Simulation summary

crystal & space group & case & theory & average hole effective mass (HSE06) [m₀] \\
\hline
Ba$_6$CdSn$_3$Nb$_2$O$_{18}$ & I4/m & carriers: holes & HSE06 with spin-orbit coupling where it matters, averaged at 300 K & 0.69 \\